{"formula": "sodium calcium nitride NaCaN", "sg": "F-43m, No. 216", "xc": "AFQMC on cohesion (with the RPA's size correction)", "atomisation energy per atom calculated with AFQMC [eV/atom]": 2.98, "correlation share of E_coh [%]": 58}
{"formula": "thallium silver selenide TlAgSe", "sg": "P4/nmm, No. 129", "xc": "AFQMC on cohesion (with the RPA's size correction)", "atomisation energy per atom calculated with AFQMC [eV/atom]": 2.89, "correlation share of E_coh [%]": 57}
{"formula": "barium tetraborate (BaB₄O₇)", "sg": "C2, No. 5", "xc": "AFQMC on cohesion (with the RPA's size correction)", "atomisation energy per atom calculated with AFQMC [eV/atom]": 6.63, "correlation share of E_coh [%]": 28}
{"formula": "gamma-trisilicon tetranitride", "expt.": "Si3N4 (hexagonal): cohesive energy = 5.93 eV per atom (atomization energy from thermochemical data at 298 K)", "xc": "AFQMC on cohesion (with the RPA's size correction)", "atomisation energy per atom calculated with AFQMC [eV/atom]": 5.97, "correlation share of E_coh [%]": 41}